Calculated properties

Calculations on Li6MgPd12 (R-3) with r2SCAN+rVV10, for the best-conducting or the mean polarisation yield a lowest plasmon energy for the most conductive or the average polarisation of 7.62 eV.